Calculated properties

| compound | symmetry | method | resistivity times mean free path along worst axis [×10⁻¹⁶ Ω m²] |
|---|---|---|---|
| lanthanum manganese nickel germanide La2MnNiGe4 | Amm2, No. 38 | r2SCAN meta-GGA | 44.4 |
| PdBi | P21/c | r2SCAN meta-GGA | 15.3 |
| Ta2NbGa | P4/mmm | r2SCAN meta-GGA | 18.6 |
| LaRu4P4 | P4/mmm | r2SCAN meta-GGA | 27.6 |